DFT results

crystal & space group & case & method & remark & nearest-neighbour Cu–S distance, charge state +1 [Å] & off-center distance of the Cu dopant, charge state +1 [Å] \\
\hline
Ge4Se3S & P-1, no. 2 & Cu substitutional on Ge (Cu_Ge), ordered alloy, Wyckoff 2i, site coordination 1 S + 2 Se, d_avg = 2.53 Å & HSE & this charge state isn't settled & 2.21 & 0.86 \\